When C8H6N2S6 [P21/c] is calculated with DFT (LDA), the m_e* is 0.75 m_0.
We ran vdW-DF on YCrO3 (yttrium chromite) [Pnma] (+1.6% uniaxial strain along [100]) (remark: not the ground state; doubtful: the result may have an error that comes from the set-up or the analysis) and found that its m_e* is 2.20 m_0.
When InGaPAs [Pmm2] (+1.6% biaxial strain in the (001) plane, other dimensions held) is calculated with DFT-r2SCAN, the m_e* is 0.05 m_0.
When Be2Ge2P3Sb [C2] is calculated with DFT-r2SCAN, the m_e* is 0.34 m_0.
When C5H5BO4 [P21/c] (+1.2% biaxial strain in the (001) plane) is calculated with r²SCAN+D3(BJ), the m_e* is 5.62 m_0.
We ran DFT-HSE06 on BiGaCo2Nb2 [I-42d] (remark: doubtful) and found that its m_e* is 0.92 m_0.
When AgNa2KO2 [I4/mmm] is calculated with MS0 (remark: doubtful), the m_e* is 0.92 m_0.
We ran DFT-PBEsol on CoLa2SrBaTe2O12 [R3] (remark: doubtful: the gap is so narrow that the bands may be inverted) and found that its m_e* is 5.22 m_0.
We ran DFT-PBEsol on Ta2ScLuN4O2 [Fmm2] and found that its m_e* is 0.51 m_0.
When PtRbO6I [P312] is calculated with DFT-PBEsol (remark: doubtful), the m_e* is 1.17 m_0.
We ran AK13 on SnHfCa3O7 [I4mm] and found that its m_e* is 0.66 m_0.
We ran r²SCAN+D3(BJ) on In4TeSeS2 [P1] and found that its m_e* is 0.16 m_0.
When CaIrO3-type magnesium metagermanate (-1% biaxial strain in the (001) plane) is calculated with DFT-r2SCAN, the m_e* is 0.32 m_0.
When PdTl2F6 [P-3m1] is calculated with DFT (LDA), the m_e* is 2.18 m_0.
We ran MGGAC on ZnGa2S4 (zinc thiogallate) [P-3m1] and found that its m_e* is 0.31 m_0.
When AuCuBi2O2Se2 [P-4m2] is calculated with LAK, the m_e* is 0.21 m_0.